First-principles data

1. Bi1 K2 Te4 Y1 (space group No. 10), (10-1) slab: r2SCAN+rVV10 surface energy 0.37 J/m²
2. Be7 Cd31 Ga2 S40 (space group No. 1), (011) slab: DFT (r2SCAN) surface energy 0.58 J/m²
3. Al1 Fe2 Ta4 (space group No. 191), (30-31) slab: DFT (r2SCAN) surface energy 2.73 J/m²
4. Hf2 La1 N10 Ta2 Y3 (space group No. 6), (010) slab: DFT (PBEsol) surface energy 1.38 J/m²
5. PdSe (space group P42/m), (312) surface: DFT (r2SCAN) surface energy 0.83 J/m²
6. K2 Pd1 Sb2 (space group No. 63), (100) slab: DFT (r2SCAN) surface energy 0.32 J/m²
7. Cu3 Hg2 Pd2 (space group No. 107), (105) slab: DFT (r2SCAN) surface energy 1.10 J/m²
8. Ag1 Hf1 Rb1 S1 Te2 (space group No. 11), (11-1) slab: DFT (r2SCAN) surface energy 0.32 J/m²